Calculated properties

Zn3SSe2 (space group P3m1), (11-20) surface, 8.0 Å film by PET-MAD-S 1.6 (machine-learned potential) -> surface energy 0.45 J/m2
(100)-oriented WVO$_4$ surface (space group Cmmm, No. 65), film thickness 6.6 Å by PET-OMat-S (machine-learned potential) -> surface energy 1.50 J/m2
zhangpeishanite (BaFCl), (100) facet, film thickness 4.4 Å by vdW-DF-cx (remark: doubtful: it includes the strain energy of another functional's geometry) -> surface energy 0.51 J/m2
(100)-oriented ordered Ta$_{0.5}$Nb$_{0.5}$C surface (space group C2/m, No. 12), film thickness 11.1 Å by RPBE (remark: doubtful: it includes the strain energy of another functional's geometry) -> surface energy 1.32 J/m2
(110)-oriented RuIrZnSn surface (space group P4mm, No. 99), film thickness 4.4 Å by PBE (remark: doubtful: it includes the strain energy of another functional's geometry) -> surface energy 1.42 J/m2
(110)-oriented MnZn surface (space group Pm-3m, No. 221), film thickness 10.4 Å by PBE (remark: doubtful: it includes the strain energy of another functional's geometry) -> surface energy 1.53 J/m2
(001)-oriented ordered Zr$_{0.2}$Ti$_{0.8}$N surface (space group Immm, No. 71), film thickness 7.6 Å by PBEsol -> surface energy 2.97 J/m2
Ta2O5 (space group Pmmn), (010) surface, 19.7 Å film by PBE -> surface energy 0.60 J/m2